Computed values

With optB88-vdW, we obtain for Ti₃Cr₅ in Im3̄m (remark: doubtful) a magnetic moment of 0.28 μB/atom.
Calculations on the Fe₄Ni₅(010) surface in Immm (d_slab = 4.4 Å) with r2SCAN (remark: doubtful: a label or description may not fit the structure that was computed) yield a magnetic moment of 1.82 μB/atom.
With r2SCAN, we obtain for the Sc₂IrCo(110) surface in Fm3̄m (d_slab = 8.9 Å) a magnetic moment of 0.18 μB/atom.
With PBEsol, we obtain for the Nb₂Cu₃Al(101̄0) surface in P6₃/mmc (d_slab = 12.8 Å) (remark: doubtful: a missing or small moment may come from starting with too little spin, or none) a magnetic moment of 0.00 μB/atom.
With TM, we obtain for Rh₆CuNiAl₄ in I4/mmm a magnetic moment of 0.14 μB/atom.
Calculations on the (110) surface of Gd2Ge2O7 in C2/m (16.6 Å film) with HSE06 yield a magnetic moment of 1.27 μB/atom.
Calculations on Mo₃MnRu₂ in P4/mmm with HSE06 yield a magnetic moment of 0.62 μB/atom.
Calculations on MnCr₂O₈ in P3̄ with LDA yield a magnetic moment of 0.27 μB/atom.
With LDA, we obtain for WHfTiS₆ in P312 a magnetic moment of 0.00 μB/atom.
With LDA+U, we obtain for H₄MnO₂Cl₂ in C2/m (remark: not the ground state) a magnetic moment of 0.56 μB/atom.
With PBEsol+SOC, we obtain for EuCoRuSi2 in I-4m2 a magnetic moment of 1.34 μB/atom.
With PBEsol, we obtain for a (100) film of Co2PtNi3Al6 (about 12 Å thick ({102} on the underlying tetragonal axes)) a magnetic moment of 0.04 μB/atom.
With HISS, we obtain for a thin film exposing the (112̄0) face of KIrF₆ (thickness ≈ 8 Å, indices referred to the ordered cell, Cl substituted for the outermost F) a magnetic moment of 0.25 μB/atom.
Calculations on the FeTa₂O₆(010) surface in C2/m (d_slab = 7.5 Å) with SOGGA yield a magnetic moment of 0.44 μB/atom.
With r2SCAN, we obtain for the (110) surface of Mn2Ag2AsS6 in C2/m (15.2 Å film) (remark: not the ground state) a magnetic moment of 0.64 μB/atom.
With HSE06, we obtain for the CoNiCu(100) surface in P4/nmm (d_slab = 4.9 Å) a magnetic moment of 0.96 μB/atom.
With vdW-DF-C09, we obtain for the Ir₂RhCo₃(112̄0) surface in P3m1 (d_slab = 6.6 Å) a magnetic moment of 0.88 μB/atom.
With vdW-DF2, we obtain for RhNi₃ in I4/mmm a magnetic moment of 0.61 μB/atom.
With r2SCAN, we obtain for Ni4Co8PdPt3 in P3m1 a magnetic moment of 1.16 μB/atom.
Calculations on ordered Ba₀.₅Sr₀.₅LaVO₄ in Amm2 with WC yield a magnetic moment of 0.28 μB/atom.
With HSE06, we obtain for TmFe₄Si₂ in P4₂/mnm a magnetic moment of 1.72 μB/atom.
With r2SCAN, we obtain for ordered SrMn₂Si₁.₅Ge₀.₅ in Amm2 a magnetic moment of 1.57 μB/atom.
With PBEsol, we obtain for the (100) surface of SmTiGe in I4/mmm (6.0 Å film) a magnetic moment of 2.25 μB/atom.
Calculations on Pd2NiAu in R-3m with HISS (remark: doubtful: the cells may be in different spin or electronic states, so their differences needn't come from the stated change) yield a magnetic moment of 0.45 μB/atom.
Calculations on Co₂Ni₃ in I4/mmm with HSE06 (remark: doubtful: the cells may be in different spin or electronic states, so their differences needn't come from the stated change) yield a magnetic moment of 1.21 μB/atom.
With r2SCAN, we obtain for the (0001) surface of Co2Se3 in R-3c (5.2 Å film) a magnetic moment of 0.58 μB/atom.
With HSE06, we obtain for NbCrTe₅ in P2₁/m a magnetic moment of 0.42 μB/atom.
Calculations on the (010) surface of HfZrVN3 in Imm2 (4.4 Å film) with r2SCAN yield a magnetic moment of 0.40 μB/atom.
With r2SCAN+rVV10, we obtain for MnPt4Zn3 in Pmmm a magnetic moment of 0.57 μB/atom.
With r2SCAN, we obtain for TiTaCo₆ in Pmm2 (remark: doubtful) a magnetic moment of 0.87 μB/atom.
Calculations on SrCoGe₂ in R3̄m with HSE06 yield a magnetic moment of 0.28 μB/atom.
Calculations on the YScMn₂CSi₂(010) surface in Cm (d_slab = 3.7 Å) with r2SCAN+rVV10 yield a magnetic moment of 1.06 μB/atom.